{"formula": "GaCrIrO6", "sg": "P42nm", "xc": "r²SCAN+U", "pressure derivative of the band gap [meV/GPa]": -2.7, "calculated band gap volume deformation potential [eV]": 0.64, "calculated dE_g^dir/d ln V [eV]": 0.63, "log-log slope of magnetic moment versus volume": 1.19, "bulk modulus (K) [GPa]": 232}
{"formula": "Mg3GeTe4", "sg": "I-42m", "xc": "r²SCAN+rVV10", "pressure derivative of the band gap [meV/GPa]": -82.5, "calculated band gap volume deformation potential [eV]": 3.04, "calculated dE_g^dir/d ln V [eV]": 1.93, "bulk modulus (K) [GPa]": 36.9}
{"formula": "La4NiO8", "sg": "Cmmm", "xc": "r²SCAN+U", "pressure derivative of the band gap [meV/GPa]": -6.1, "calculated band gap volume deformation potential [eV]": 0.83, "calculated dE_g^dir/d ln V [eV]": 1.12, "bulk modulus (K) [GPa]": 136}
{"formula": "Ba2YNbO6 (BYNO)", "sg": "I4/m", "xc": "r2SCAN", "pressure derivative of the band gap [meV/GPa]": 19.5, "calculated band gap volume deformation potential [eV]": -2.80, "calculated dE_g^dir/d ln V [eV]": -3.04, "bulk modulus (K) [GPa]": 143}
{"formula": "Rb2HgTeS", "sg": "P21/m", "xc": "r²SCAN+rVV10", "pressure derivative of the band gap [meV/GPa]": 52.5, "calculated band gap volume deformation potential [eV]": -0.74, "calculated dE_g^dir/d ln V [eV]": -0.74, "bulk modulus (K) [GPa]": 14.1}
{"formula": "IO3", "sg": "P-1", "xc": "r²SCAN+rVV10", "pressure derivative of the band gap [meV/GPa]": 6.3, "calculated band gap volume deformation potential [eV]": -0.26, "calculated dE_g^dir/d ln V [eV]": -0.20, "bulk modulus (K) [GPa]": 40.9}
{"formula": "ordered Ba0.5Ca0.5O", "sg": "Pnma", "xc": "r2SCAN", "pressure derivative of the band gap [meV/GPa]": -1.5, "calculated band gap volume deformation potential [eV]": 0.12, "calculated dE_g^dir/d ln V [eV]": 0.12, "bulk modulus (K) [GPa]": 83.4}
{"formula": "PS2", "sg": "P21", "xc": "r²SCAN+rVV10", "pressure derivative of the band gap [meV/GPa]": -122, "calculated band gap volume deformation potential [eV]": 1.79, "calculated dE_g^dir/d ln V [eV]": 1.93, "bulk modulus (K) [GPa]": 14.7}